| formula | symmetry | system | method | remark | result |
|---|---|---|---|---|---|
| amorphous In-Zn-O with In:Zn = 1:3 | - | O atom (bonded to 4 Zn; 3.99 Å from the defect) at an O vacancy holding two H (charge 0; as two H on metals; the missing O was bonded to 1 In and 3 Zn; nearest metals Zn at 2.1 Å, Zn at 2.1 Å, Zn at 2.3 Å, In at 2.3 Å and Zn at 3.2 Å) | r2SCAN | not checked against measurements; a learned potential made the glass; with the core hole its sign may differ | initial-state O 1s binding energy relative to the average for oxygen in the defect-free film 0.17 eV; ΔEB(O 1s, initial state) with respect to the same site in the defect-free cell -0.06 eV |
| MoN | Pnma | interstitial Al (Al_i) | RPBE on r²SCAN geometries | not checked against measurements; the perfect host can distort, which makes this less sure | E_sol(Al) vs. bulk Al 6.15 eV |
| gas-phase dissociation HfCp2(OH) → HfCp2 + OH | - | - | B2GP-PLYP-D3(BJ)//ωB97X-D3(BJ) | not checked against measurements; a ground state's spin is unsure | dissociation energy at 0 K 5.56 eV |
| methylated a-SiO2 representing SiOCH, with surface densities of 2.8 nm⁻² for Si-CH3 and 1.4 nm⁻² for OH | - | reaction O-H* + RuCpEt(CO)2 → O-RuEt(CO)2* + CpH (RuCpEt(CO)2 = dicarbonyl(cyclopentadienyl)(ethyl)ruthenium), surface cell area 1.45 nm², p = 10 Pa | transition-state theory on optB88-vdW//r²SCAN+rVV10 | not checked against measurements; one patch of a glass that a learned potential made; the slab may have a lower form | Ea,des of the gaseous product at 250 °C (Arrhenius) 0.96 eV; lg(k_des/s⁻¹) for gaseous product desorption, T = 250 °C 8.3 |
| gaseous GaCl(AsH3)⁻ | - | doublet, anion of: (arsine)chlorogallium | ωB97X-D3(BJ) | - | Ga–Cl separation 2.455 Å; Ga–As separation 3.079 Å; angle As-Ga-Cl 70 ° |
| Ge:C (Fd-3m, 3.12 at.% substitutional, N_C = 1.4×10²¹ cm⁻³) | - | neutral dopants in a periodic supercell, undoped r2SCAN lattice parameters, without SOC, CBM taken at L | LAK on r²SCAN geometries | not checked against measurements | cell volume times rms matrix element of the dopant potential between conduction states separated by 1.11 Å⁻¹ and lying 0.03 eV from the band edge 78 eV Å³ |
| zinc-blende SiGe | F-43m | Ta on Si's site, an ordered alloy, net spin 1 μB at charge 0 and 2 μB at charge -1 | r2SCAN | such values missed their lab check | relaxation energy in charge state 0, from the equilibrium geometry of charge state -1 0.03 eV; SHR in charge state 0, from the geometry of charge state -1 1.5; effective vibrational quantum ħΩ at charge 0 along the generalized coordinate Q between charge states 0 and -1 19 meV; relaxation energy in charge state -1, from the equilibrium geometry of charge state 0 0.03 eV; SHR in charge state -1, from the geometry of charge state 0 1.5; effective vibrational quantum ħΩ at charge -1 along the generalized coordinate Q between charge states 0 and -1 19 meV |
| Al/Ta co-substituted Pca2₁ ZrO2 (Al on 6.25% of cation sites, Ta on 6.25% of cation sites) | - | (001) growth plane, 0% biaxial strain, disorder represented by a single quasi-random Zr28Al2Ta2O64 supercell | PBEsol | not checked against measurements | a 5.257 Å; b-axis length 5.012 Å; unit-cell dimension along the c axis 5.046 Å |
| aqueous [RuO(O2)(OH)2(H2O)] | - | trigonal bipyramidal, triplet, ligand bound by 1 O; ligand, in any protonation state: peroxide | B3LYP-D4/C-PCM with no outer waters | a ligand is largely a radical, so the oxidation state is only formal | Ru–O bond distance to the ligand 2.017 Å; d(Ru–O_oxo) 1.688 Å; Ru–OH bond length 1.872 Å; ruthenium–water bond length 2.166 Å |
| InGaZnO4 | P2/m | Sn–H defect pair (Sn_Ga–H_i), cation-ordered structure, total magnetic moment 1 μB for q = +1 and 0 μB for q = 0, metastable configuration at q = +1 | HSE06 | one charge is never the lowest (negative U); the pair isn't bound at some charges; one vibration describes it poorly; such barriers missed their lab check, and real ones can be far lower | classical electron capture barrier at charge +1 from the configuration coordinate diagram 0.00 eV; Marcus activation energy for electron capture by the defect in charge state +1 0.03 eV; classical hole capture barrier at charge 0 from the configuration coordinate diagram 0.01 eV; Marcus barrier for valence-band hole capture by the 0 charge state 0.00 eV |
| two-atom system of uncharged Mg and Kr in free space | - | lowest-energy state found, separate α and β spatial orbitals | scalar-relativistic r²SCAN | - | N↑ − N↓ at 0.2 Å separation 2; N↑ − N↓ at 0.25 Å separation 2; N↑ − N↓ at 0.7 Å separation 2; N↑ − N↓ at 0.8 Å separation 0.00; N↑ − N↓ at 0.9 Å separation 0.00; N↑ − N↓ at 1 Å separation 0.00 |
| gaseous ReI2⁺ | - | quintet, cation of: rhenium diiodide | ωB97X-D3(BJ) | - | central atom–ligand distance d(Re–I) 2.465 Å; angle between two Re–I bonds 114 ° |
| MgO(100) slab with 5.7 HBr per nm² adsorbed on its originally bare surface | - | removal of one surface atom as H2O(g), surface area of 1.41 nm² per cell | HSE06//r²SCAN+rVV10 | not checked against measurements; a rebuilt layer, which a real surface needn't reach; an upper bound | removal energy at the easiest site found, with any ligands taken from the surface 1.71 eV |
| RhSi | Pnma | (110) face, outer planes as cut: Si/Si/Rh/Rh at depths of 0.0/0.4/0.8/0.9 Å, axes: 5.6 × 3.1 × 6.4 Å | r²SCAN+rVV10//rev-vdW-DF2 | not checked against measurements | work function 4.72 eV |
| GeAsSe | Pnna | interstitial Co (Co_i) | DD-RSH-CAM | a lower state may be missing; this method missed its lab check on levels | ZPL (h⁺ capture at q = +1) 1.99 eV; relaxation energy E_rel (hole capture, initial charge +1) 0.43 eV; PL peak position for radiative hole capture by the +1 charge state 1.57 eV; PL band width W(300 K) for hole capture by the +1 state 0.35 eV |
| amorphous Ga-Zn-O with Ga:Zn = 5:1 | - | O atom (bonded to 2 Ga and 1 Zn; 3.58 Å from the defect) at an O vacancy (charge +2; the missing O was bonded to 1 Ga and 2 Zn; nearest metals Ga at 2.3 Å, Zn at 2.9 Å, Ga at 2.9 Å, Zn at 2.9 Å and Ga at 3.3 Å) | r2SCAN | such values missed their lab check; a learned potential made the glass | ¹⁷O NMR quadrupolar coupling parameter C_Q 5.23 MHz; ηQ 0.84 |